DFT results

r2SCAN gives Au₃Pd₂CuCa₆ (space group Cmmm) a density of states within about 0.4 eV of the Fermi level of 0.494 states/eV per atom and an energy of mixing from Ca2PdAu and Ca2CuAu in the P4/mmm structure of -3.554 meV/atom. BLYP gives W a density of states within about 0.4 eV of the Fermi level of 0.535 states/eV per atom. LAK gives the point defect S(Se) in BiYSe (space group P4/nmm) (12.5% S) (remark: doubtful: the k-mesh, or the interpolation on it, may be too coarse) a density of states within about 0.4 eV of the Fermi level of 0.088 states/eV per atom. MS-PBEl predicts that Cd substituting for Ga (site 2 of 3) in Ba2Au3Ga4Ge (space group C222) (1 in 12) has a density of states within about 0.4 eV of the Fermi level of 0.476 states/eV per atom. LDA gives the point defect Si(In) (site 2 of 3) in In₈AgCa₂ (space group P4/mmm) (1 in 32) a density of states within about 0.4 eV of the Fermi level of 0.444 states/eV per atom. PBEsol predicts that the neutral point defect Si(Rh) (5-fold site) in Rh₆MgSi₄ (space group P6̄m2) (33-atom cell) has a density of states within about 0.4 eV of the Fermi level of 0.342 states/eV per atom. HSE06 predicts that the neutral point defect Va(Pt) in Pt₂Ge (space group I4/mmm) (24-atom cell) has a density of states within about 0.4 eV of the Fermi level of 0.251 states/eV per atom. mBEEF predicts that NbVNi6 (space group P-6m2) has a density of states within about 0.4 eV of the Fermi level of 0.711 states/eV per atom and an energy of mixing from VNi3 and NbNi3 in the P63/mmc structure of 11.87 meV/atom.